Simulation summary

## V_O with added F near the a-SiO2/a-InGaZnO4 interface (model 2), 1.8 Å into the a-SiO2 from interface 2
HISS results
remark: one site in one model; not checked against measurements
binding energy (positive if bound) relative to a free F atom (charge +1 before and after): 6.98 eV
binding energy (positive if bound) relative to a free F atom (Fermi level at the VBM of amorphous InGaZnO4): 3.03 eV
binding energy (positive if bound) relative to a free F atom (Fermi level at mid-gap of amorphous InGaZnO4): 4.81 eV
binding energy (positive if bound) relative to a free F atom (Fermi level at the CBM of amorphous InGaZnO4): 6.32 eV